DFT results

[DFT-HSE06] TiCoPtGa (I-4m2, #119): theoretical band gap = 0.0 eV
[r²SCAN+D3(BJ)] At2Br (C2, #5): formation energy = -0.5 eV per atom
[DFT-r2SCAN] CaPd2Sb (100) (Pnma, #62), 11.3 Å film: surface energy = 1.1 J/m²
[rVV10+SOC] CaRhAl5 (P4/mmm, #123), sodium on the calcium site (Na_Ca), 1 in 4 (remark: doubtful: it includes the strain energy of another functional's geometry): substitution energy = 1.5 eV
[PET-MAD-S 1.6 (machine-learned potential)] Sc3AsSe2 (C2/m, #12): formation energy = -1.8 eV per atom
[DFT (LDA)] Ti2FeIr (Fm-3m, #225): theoretical band gap = 0.0 eV
[HISS+SOC] Ba3CaMg2 (101) (P4/mmm, #123), 8.2 Å film: work function = 2.6 eV
[DFT-PBEsol] D022 vanadium trialuminide, beryllium on the aluminum site (Be_Al) (site 2 of 2), 1 in 27: substitution energy = 0.5 eV
[DFT-HSE06] Sr2Ni3 (110) (Cmce, #64), 4.5 Å film: density of states within about 0.4 eV of the Fermi level = 0.681 states/eV per atom
[r²SCAN+rVV10] CaHf2Ni9 (C2/m, #12), platinum on the nickel site (Pt_Ni) (site 2 of 3), 1 in 27: density of states within about 0.4 eV of the Fermi level = 0.856 states/eV per atom, spin polarisation near the Fermi level = -25.90 %, largest spin moment on one atom = 0.328 μB
[DFT-PBEsol] silicon(IV) oxide, (10-11) slab, about 14 Å thick, with S for the outermost O: electron affinity = 5.2 eV
[DFT-r2SCAN] Sc6RuGe2 (10-10) (P-62m, #189), 12.5 Å film: surface energy = 1.3 J/m²